DFT results

We ran r²SCAN on orthorhombic In5GaP4Sb2 (Pmm2, #25) and found that its density ρ is 5.069 g/cc, its average nearest-neighbor distance is 2.595 angstrom, its a-axis lattice constant is 4.273 angstrom, its cell parameter along the b axis is 4.274 angstrom, its c lattice constant is 18.14 angstrom and its mean distance between the phosphorus site and the 4 closest atoms is 2.548 angstrom.
When ZrTiSe2Te2 (P-3m1) is calculated with r2SCAN+rVV10, the density ρ is 5.849 g/cc, the average nearest-neighbor distance is 2.738 angstrom, the a-axis lattice constant is 3.759 angstrom, the c lattice constant is 12.81 angstrom and the mean distance between the titanium site and the 6 closest atoms is 2.603 angstrom.
We ran r²SCAN on rhombohedral Mg4Cd3Se5Te2 (R3m, #160) and found that its density ρ is 5.559 g/cc, its average nearest-neighbor distance is 2.819 angstrom, its a-axis lattice constant is 4.023 angstrom, its c lattice constant is 69.33 angstrom and its mean distance between the cadmium site and the 6 closest atoms is 2.899 angstrom.
We ran PBEsol on tetragonal Sr3Au2Fe2O5Se2 (I4/mmm, #139) and found that its density ρ is 7.810 g/cc, its average nearest-neighbor distance is 2.320 angstrom, its a-axis lattice constant is 3.933 angstrom, its c lattice constant is 27.67 angstrom and its mean distance between the gold site and the 8 closest atoms is 2.786 angstrom.
We ran r²SCAN on orthorhombic HfVNi4 (Pmmn, #59) and found that its density ρ is 10.19 g/cc, its average nearest-neighbor distance is 2.473 angstrom, its a-axis lattice constant is 3.106 angstrom, its cell parameter along the b axis is 7.827 angstrom, its c lattice constant is 6.225 angstrom and its mean distance between the hafnium site and the 12 closest atoms is 2.723 angstrom.
When triclinic As2SO2 (P1, #1) (P1 order with 56% unlike pairs) is calculated with HSE06+D3, the density ρ is 3.335 g/cc, the average nearest-neighbor distance is 1.878 angstrom, the a-axis lattice constant is 5.088 angstrom, the cell parameter along the b axis is 6.423 angstrom and the c lattice constant is 6.648 angstrom.
We ran r²SCAN on trigonal Mo2WSi3C6 (P3m1, #156) and found that its density ρ is 6.390 g/cc, its average nearest-neighbor distance is 1.934 angstrom, its a-axis lattice constant is 3.117 angstrom, its c lattice constant is 16.44 angstrom and its mean distance between the molybdenum site and the 4 closest atoms is 2.035 angstrom.
We ran r²SCAN on orthorhombic YInPt2O7 (Imma, #74) and found that its density ρ is 9.115 g/cc, its average nearest-neighbor distance is 2.050 angstrom, its a-axis lattice constant is 7.116 angstrom, its cell parameter along the b axis is 7.161 angstrom, its c lattice constant is 10.09 angstrom and its mean distance between the platinum site and the 6 closest atoms is 2.007 angstrom.
We ran r²SCAN on rhombohedral MgHg2Cd2Te5 (R3m, #160) and found that its density ρ is 6.097 g/cc, its average nearest-neighbor distance is 2.829 angstrom, its a-axis lattice constant is 4.639 angstrom, its c lattice constant is 113.0 angstrom and its mean distance between the cadmium site and the 4 closest atoms is 2.840 angstrom.
When tetragonal Fe5RhCu2 (I4/mmm, #139) is calculated with PBEsol, the density ρ is 9.076 g/cc, the average nearest-neighbor distance is 2.534 angstrom, the a-axis lattice constant is 5.069 angstrom, the c lattice constant is 7.252 angstrom and the mean distance between the copper site and the 12 closest atoms is 2.544 angstrom.
We ran r²SCAN on hexagonal Lu6PtIn2 (P-62m, #189) and found that its density ρ is 10.49 g/cc, its average nearest-neighbor distance is 3.049 angstrom, its a-axis lattice constant is 8.473 angstrom, its c lattice constant is 3.755 angstrom and its mean distance between the platinum site and the 6 closest atoms is 2.826 angstrom.
When hexagonal diplatinum silicide (P6_3/mmc, #194) is calculated with r²SCAN, the density ρ is 15.45 g/cc, the average nearest-neighbor distance is 2.494 angstrom, the a-axis lattice constant is 4.036 angstrom, the c lattice constant is 6.374 angstrom and the first-shell ⟨d⟩ at the Pt site is 2.822 angstrom. Measurements on Pt2Si (I4/mmm) find a density of 16.268 g/cm³ (X-ray).
When monoclinic Mg2Zn4SSe5 (Cm, #8) is calculated with HSE06, the density ρ is 4.331 g/cc, the average nearest-neighbor distance is 2.447 angstrom, the a-axis lattice constant is 13.45 angstrom, the cell parameter along the b axis is 4.051 angstrom, the c lattice constant is 11.48 angstrom and the conventional-cell β is 115.4 °.
When monoclinic Pb3ZrHf2O9 (Cm, #8) is calculated with r²SCAN, the density ρ is 9.334 g/cc, the average nearest-neighbor distance is 2.111 angstrom, the a-axis lattice constant is 10.27 angstrom, the cell parameter along the b axis is 5.855 angstrom, the c lattice constant is 7.184 angstrom and the conventional-cell β is 90.48 °.
When rhombohedral CdZn3PbO6 (R3m, #160) is calculated with r²SCAN, the density ρ is 7.021 g/cc, the average nearest-neighbor distance is 2.045 angstrom, the a-axis lattice constant is 3.465 angstrom, the c lattice constant is 41.74 angstrom and the mean distance between the lead site and the 7 closest atoms is 2.262 angstrom.
We ran r²SCAN on ZrW2MoSi4 (C2/m) and found that its density ρ is 8.824 g/cc, its average nearest-neighbor distance is 2.478 angstrom, its a-axis lattice constant is 9.151 angstrom, its cell parameter along the b axis is 4.210 angstrom, its c lattice constant is 6.569 angstrom and its conventional-cell β is 97.11 °.
We ran r²SCAN on tetragonal Ir3Au (I4/mmm, #139) and found that its density ρ is 21.43 g/cc, its average nearest-neighbor distance is 2.766 angstrom, its a-axis lattice constant is 3.916 angstrom, its c lattice constant is 7.815 angstrom and its mean distance between the gold site and the 12 closest atoms is 2.767 angstrom.
When monoclinic Rb4CuAgP2 (Cm, #8) is calculated with HSE06, the density ρ is 3.859 g/cc, the average nearest-neighbor distance is 2.914 angstrom, the a-axis lattice constant is 14.59 angstrom, the cell parameter along the b axis is 10.40 angstrom, the c lattice constant is 9.850 angstrom and the conventional-cell β is 96.29 °.
When orthorhombic Cu2CdSnSe3Te (Amm2, #38) is calculated with r²SCAN, the density ρ is 5.773 g/cc, the average nearest-neighbor distance is 2.497 angstrom, the a-axis lattice constant is 8.450 angstrom, the cell parameter along the b axis is 8.412 angstrom and the c lattice constant is 11.70 angstrom.
When trigonal CaEu2Al6Ge6 (P-31m, #162) is calculated with PBEsol, the density ρ is 4.896 g/cc, the average nearest-neighbor distance is 2.634 angstrom, the a-axis lattice constant is 7.269 angstrom, the c lattice constant is 6.980 angstrom and the mean distance between the calcium site and the 6 closest atoms is 3.017 angstrom.
We ran r²SCAN on tetragonal Sr6CTeCl6 (P4/mmm, #123) and found that its density ρ is 3.297 g/cc, its average nearest-neighbor distance is 2.891 angstrom, its a-axis lattice constant is 6.077 angstrom, its c lattice constant is 11.98 angstrom and its first-shell ⟨d⟩ at the Sr site is 2.987 angstrom.
We ran PBEsol on Ni3Ga (I4/mmm) and found that its density ρ is 9.222 g/cc, its average nearest-neighbor distance is 2.472 angstrom, its a-axis lattice constant is 3.634 angstrom, its c lattice constant is 6.705 angstrom and its mean distance between the nickel site and the 12 closest atoms is 2.504 angstrom.
We ran r²SCAN on monoclinic ZnBi2O6 (C2/m, #12) and found that its density ρ is 7.976 g/cc, its average nearest-neighbor distance is 1.997 angstrom, its a-axis lattice constant is 10.45 angstrom, its cell parameter along the b axis is 3.997 angstrom, its c lattice constant is 6.440 angstrom and its conventional-cell β is 116.3 °.
When tetragonal chromium phosphide (I4_1md, #109) is calculated with r²SCAN, the density ρ is 5.671 g/cc, the average nearest-neighbor distance is 2.316 angstrom, the a-axis lattice constant is 3.025 angstrom and the mean distance between the chromium site and the 6 closest atoms is 2.319 angstrom. As measured, CrP (Pnma) has a density of 5.49 g/cm³ (X-ray).